Computed values

r²SCAN run on MnCdZn14Ge16As24P8 (P1), anion: P finished: hydrolysis energy (forming PH₃) = -0.53 eV per H₂O